DFT results

Q: What does PBEsol give for Y2Pd2In in P4/mbm?
A: The volume is 21.3 Å³ per atom.

Task: estimate the TM result for MoSi7C8 in I-4m2.
Answer: density of states within about 0.4 eV of the Fermi level 0.149 states/eV per atom, spin polarisation near the Fermi level 25.04 % and largest spin moment on one atom 1.371 μB

Task: estimate the PBEsol result for Zn on the Co site (ZnCo) in HfIrCoIn in F-43m (1-in-8 replacement) (remark: doubtful).
Answer: lattice constant a 6.352 Å, mean distance from the doped site to its 8 nearest neighbours 2.791 Å and change in volume per atom 0.917 %

Q: What does r2SCAN+SOC give for Ir5Pt in Cmmm?
A: The density of states within about 0.2 eV of the Fermi level is 0.962 states/eV per atom.